{"compound": "(CH3)2NNH2 on Mo(110) with 2.9 preadsorbed (CH3)3CN per nm²", "system": "1.75 nm² cell", "method": "rev-vdW-DF2", "shortest N–Mo bond length between adsorbate and surface [Å]": 2.37, "longest carbon-nitrogen bond length in the adsorbate [Å]": 1.46, "adsorbate N–N bond length [Å]": 1.45}